Computed values

Crystal & Symmetry & Method & Result \\
\hline
La$_{2}$CoO$_{5}$ & P1 & r²SCAN+U & average net Bader charge per La atom 2.18 e; average net Bader charge per Co atom 1.65 e; average net Bader charge per O atom -1.20 e \\
SrNi$_{2}$In$_{9}$ & P6/mmm & r²SCAN & ρλ along the worst axis 19.6 ×10⁻¹⁶ Ω m² \\
CsAgPuBr5 & C2/c & r²SCAN+rVV10 & E$_{form}$ -1.56 eV per atom \\
Cs$_{3}$CdPu$_{2}$S$_{6}$ & C2/m & r²SCAN+rVV10 & on-site magnetic moment m_Pu 4.40 μ_B \\
V$_{6}$F$_{13}$ & P-1 & r²SCAN+U & mean Bader basin volume V$_{Bader}$ of V 10.0 Å^3; mean Bader basin volume V$_{Bader}$ of F 14.3 Å^3 \\
Ni$_{7}$Ir$_{3}$ & C2/m & r²SCAN & computed VBM–CBM gap 0.00 eV \\
Na$_{2}$Sr$_{3}$PuO$_{6}$ & C2/m & r²SCAN & energy above hull (E$_{hull}$) 27 meV atom⁻¹; atomisation energy per atom 5.08 eV per atom; D$_{calc}$ 5.79 g/cc; ΔE$_{f}$ with SOC -2.773 eV per atom \\
Na$_{4}$SiO$_{4}$ (tetrasodium silicate) & P-1 & r²SCAN & splitting of the top two valence bands 0.00 eV \\
V$_{3}$GaN & Cmcm & r²SCAN & magnitude of the N quadrupole coupling constant 0.426 MHz; highest ν$_{NQR}$(N) 0.383 MHz \\
Sc$_{4}$Co$_{2}$PtZn & R-3m & r²SCAN & E$_{form}$ -0.59 eV per atom \\
SrCa$_{2}$GeN & P4/mmm & r²SCAN & L* 49; redness (a*) 0.00; CIELAB b* -15; C* value in CIELAB color space 15 \\
TlBaSBr & R3m & r²SCAN+rVV10 & V$_{zz}$(S) -0.39 ×10²¹ V/m²; electric field gradient asymmetry η at the sulfur nucleus 0.00; magnitude of the S quadrupole coupling constant 0.654 MHz; highest ν$_{NQR}$(S) 0.327 MHz; V$_{zz}$(Br) 0.99 ×10²¹ V/m²; electric field gradient asymmetry η at the bromine nucleus 0.00 \\
K$_{2}$GeO$_{2}$S & C2/m & r²SCAN & magnitude of the S quadrupole coupling constant 26.9 MHz; highest ν$_{NQR}$(S) 13.6 MHz \\
Ir$_{3}$Zn$_{5}$ & Cmmm & r²SCAN & mean atomic volume 13.7 Å³/atom \\
Ba6Sb3As & P21/c & r²SCAN+rVV10 & V$_{zz}$(As) 4.78 ×10²¹ V/m²; electric field gradient asymmetry η at the arsenic nucleus 0.42; magnitude of the As quadrupole coupling constant 35.9 MHz; highest ν$_{NQR}$(As) 18.5 MHz \\
Sr$_{3}$CaMn$_{2}$Ti$_{2}$O$_{12}$ & Cmm2 & r²SCAN+U & computed VBM–CBM gap 0.93 eV \\
elpasolite Rb$_{2}$NaAlF$_{6}$ & - & r²SCAN & elastic modulus c$_{11}$ 86.3 GPa; elastic modulus c$_{12}$ 32.5 GPa; elastic modulus c$_{44}$ 32.3 GPa \\
Y$_{2}$Ru$_{2}$Ge$_{2}$C & C2/m & r²SCAN & modulus of rigidity 64.5 GPa; modulus of elasticity 165 GPa; Poisson's ratio 0.28; D$_{calc}$ 7.30 g/cc; incompressibility K 126 GPa; universal anisotropy 0.55 \\
Rb$_{3}$Mo$_{10}$O$_{30}$ & C2/m & r²SCAN+U & Mo–O nearest-neighbor distance 1.68 Å; Rb–O nearest-neighbor distance 2.80 Å \\
Sr$_{3}$Zn$_{3}$In$_{2}$ & Cmcm & r²SCAN & interband imaginary permittivity ε″ at 0.5 eV 71; interband imaginary permittivity ε″ at 0.75 eV 35; interband imaginary permittivity ε″ at 1 eV 26; interband imaginary permittivity ε″ at 1.25 eV 25; interband imaginary permittivity ε″ at 1.5 eV 24; interband imaginary permittivity ε″ at 2 eV 16 \\
Zr2NiAs2 & P63/mmc & r²SCAN & wavelength of the dip in reflectivity 500 nm; R$_{min}$ at the reflectivity dip 42 % \\
Ag$_{5}$NpCl$_{12}$ & P-1 & r²SCAN+rVV10 & mean atomic volume 24.6 Å³/atom \\
Ba$_{2}$Au$_{4}$Sn$_{3}$Sb & P-4m2 & r²SCAN & density of states at the Fermi energy 0.45 per eV per atom \\
Nb$_{4}$GaC$_{2}$ & R-3m & r²SCAN & ρλ along the worst axis 15.0 ×10⁻¹⁶ Ω m² \\
La12Co6Te & Im-3 & r²SCAN & net spin moment with SOC 0.73 μB per formula unit \\
ScCuZnIn & F-43m & r²SCAN & elastic modulus c$_{11}$ 130 GPa; elastic modulus c$_{12}$ 79.4 GPa; elastic modulus c$_{44}$ 69.1 GPa \\
Cs$_{2}$AgVSe$_{4}$ & Fddd & r²SCAN + spin-orbit coupling & hole-band spin splitting 0.00 meV; α (VB spin splitting) 0.00 eV Å; conduction band spin-splitting energy 0.00 meV; coefficient α of the linear-in-k spin splitting in the conduction band 0.00 eV Å \\
AuIrSe4 & P2/m & r²SCAN & hole effective mass along a direction 8° from [10−1] 0.46 m₀; hole mass along the b-axis 0.48 m₀; hole effective mass at 26° from the normal to the bc plane 3.1 m₀ \\
Cu2HgSnTe2S2 & C2 & r²SCAN+rVV10 & average net Bader charge per Cu atom 0.40 e; average net Bader charge per Hg atom 0.33 e; average net Bader charge per Sn atom 1.10 e; average net Bader charge per Te atom -0.32 e; average net Bader charge per S atom -0.80 e \\
Mn6AlSi & P4/mmm & r²SCAN & average net Bader charge per Mn atom -0.03 e; average net Bader charge per Al atom 0.86 e; average net Bader charge per Si atom -0.69 e \\
CuCdPtO$_{4}$ & Imma & r²SCAN & m$_{e}$* along a 4.3 m₀; electron effective mass along the b axis 5.2 m₀; c-axis electron effective mass 6.5 m₀ \\
CoBe$_{5}$ & F-43m & r²SCAN & L* 74; redness (a*) -4; CIELAB b* 4; C* value in CIELAB color space 6 \\